Relaxed structures from a DFT study of the reaction Ti(CH3)2Cp2* → Ti(cyclo[CCHCHCHCH])(CH3)2(Cp)* + H* on Si-terminated C54-TiSi2(111) precovered with 3.9 N(CH3)2 per nm²

They can include metastable forms and reference structures, such as a clean host or a free molecule. Learned potentials proposed many of the starting structures, and made any amorphous part.

A slab (C14H42N7Si64Ti32), relaxed in rev-vdW-DF2 with the first 40 atoms held:
159
Lattice="13.9682 0 0 -5.9337 13.0041 0 0 0 27.5" pbc="T T F"
Si 10.981 0.555 6
Si 1.509 2.181 6
Si 6.006 3.806 6
Si 10.502 5.432 6
Si 1.03 7.057 6
Si 5.526 8.683 6
Si -3.946 10.308 6
Si 0.551 11.934 6
Si 8.08 1.548 6.934
Si -1.392 3.174 6.934
Si 3.104 4.799 6.934
Si 7.601 6.425 6.934
Si -1.871 8.05 6.934
Si 2.625 9.676 6.934
Si 7.122 11.301 6.934
Si -2.35 12.927 6.934
Ti 13.449 0.798 7.256
Ti 3.977 2.423 7.256
Ti 8.473 4.049 7.256
Ti -0.999 5.674 7.256
Ti 3.498 7.3 7.256
Ti 7.994 8.925 7.256
Ti -1.478 10.551 7.256
Ti 3.019 12.176 7.256
Ti 6.051 0.165 8.19
Ti 10.548 1.791 8.19
Ti 1.076 3.416 8.19
Ti 5.572 5.042 8.19
Ti 10.068 6.667 8.19
Ti 0.597 8.293 8.19
Ti 5.093 9.918 8.19
Ti -4.379 11.544 8.19
Si 1.948 1.04 8.512
Si 6.445 2.666 8.512
Si 10.941 4.291 8.512
Si 1.469 5.917 8.512
Si 5.965 7.542 8.512
Si -3.506 9.168 8.512
Si 0.99 10.793 8.512
Si 5.486 12.419 8.512
Si 8.498 0.439 9.448
Si 8.035 5.333 9.44
Si 3.028 8.587 9.431
Si 7.545 10.217 9.444
Si 12.981 2.083 9.453
Si 3.518 3.719 9.461
Si -1.464 6.96 9.454
Si -1.925 11.828 9.459
Si 4.33 1.298 9.717
Si 8.834 2.904 9.706
Si -0.634 4.556 9.723
Si 3.861 6.204 9.75
Si 8.363 7.805 9.734
Si -1.096 9.414 9.718
Si 3.39 11.047 9.712
Si 7.874 12.69 9.734
Si 5.982 3.888 10.544
Si 10.933 0.696 10.593
Si 1.437 2.293 10.553
Si 10.427 5.557 10.57
Si 0.939 7.153 10.609
Si 5.556 8.803 10.614
Si -4.006 10.421 10.565
Si 0.511 12.017 10.569
Ti 6.823 1.502 11.125
Ti 11.301 3.181 11.123
Ti 6.324 6.384 11.131
Ti 1.383 9.63 11.093
Ti 5.873 11.305 11.091
Ti -3.626 12.909 11.109
Ti 1.835 4.768 11.203
Ti -3.135 8.058 11.187
Ti 8.431 4.12 11.858
Ti -1.2 5.751 11.901
Ti -1.534 10.589 11.884
Ti 2.954 12.2 11.927
Ti 13.384 0.896 11.993
Ti 3.953 2.442 11.962
Ti 7.905 8.984 11.989
Si 4.776 0.082 12.136
Si 4.29 4.967 12.09
Si 8.799 6.596 12.14
Ti 3.266 7.295 12.06
Si 3.949 9.807 12.142
Si 9.289 1.743 12.217
Si -0.217 3.442 12.205
Si 8.382 11.48 12.195
Si -0.606 8.226 12.258
Si 11.06 0.121 12.944
Si 1.6 1.994 12.922
Si 6.175 3.598 12.905
Si 0.68 11.645 12.944
Si 5.461 8.056 13.13
Si -3.842 9.993 13.08
Si 10.541 5.238 13.198
Si 0.975 6.623 13.215
N 12.294 0.892 14.06
N 3.017 2.045 14.087
H 11.246 2.745 14.095
N 6.904 8.68 14.057
H -2.949 12.929 14.23
N 4.218 7.498 14.344
H 6.101 10.618 14.302
H 7.502 6.666 14.444
H 3.013 4.107 14.492
H 5.01 5.553 14.639
H -2.51 8.065 14.642
H 3.496 9.486 14.64
H 7.523 12.209 14.565
C 11.878 2.128 14.742
C 3.254 0.8 14.835
H 8.289 4.435 14.805
N -3.607 9.854 14.83
N 10.296 5.062 14.931
C 7.534 7.653 14.925
C 6.656 9.871 14.883
C 13.028 0.085 15.045
H -1.195 2.712 15.02
C 3.255 3.167 14.995
H 0.859 4.279 14.995
N 0.646 6.365 14.959
H 4.323 0.721 15.103
H 8.587 7.919 15.109
C 4.437 6.317 15.183
C 3.557 8.525 15.17
H 7.616 10.29 15.207
H 4.321 3.185 15.284
H -1.722 5.665 15.337
H 0.199 8.402 15.261
H -4.534 11.67 15.34
H 2.536 8.206 15.41
C -2.802 8.798 15.409
H -0.111 0.693 15.45
H 3.47 5.891 15.491
C 9.091 4.554 15.551
H 11.311 1.884 15.661
C 0.815 5.13 15.69
H 2.654 0.797 15.766
C 0.293 7.468 15.834
H 6.072 9.613 15.786
C -3.963 10.859 15.808
H 2.648 3.066 15.914
C 11.363 5.293 15.876
H 7.006 7.594 15.894
H -1.888 9.21 15.875
H 6.443 12.779 15.886
H 9.26 3.562 16.018
H 4.993 6.583 16.103
H 4.105 8.677 16.119
H -3.368 8.266 16.201
H 1.73 5.131 16.317
H 8.733 5.24 16.347
H -3.059 11.299 16.276
H 11.64 4.369 16.421
H -0.033 4.963 16.378
H -0.664 7.272 16.35
H 11.07 6.041 16.64
H 1.054 7.62 16.627
H -4.571 10.422 16.626
